First-principles data

CaFeNiAs2 [I-4m2], (100) surface, 4.0 Å film
functional: PBEsol+SOC
remark: not the ground state; doubtful: it includes the strain energy of another functional's geometry
γ_surf: 1.07 J m⁻²